YPt3O6 (Cmmm) by r2SCAN -> net magnetic moment μ 0.03 Bohr magnetons per atom